DFT results

| Formula | Symmetry | Theory | net spin moment [μB per atom] |
|---|---|---|---|
| hexagonal ZrCo3B2 | No. 191 | DFT (r2SCAN) | 0.00 |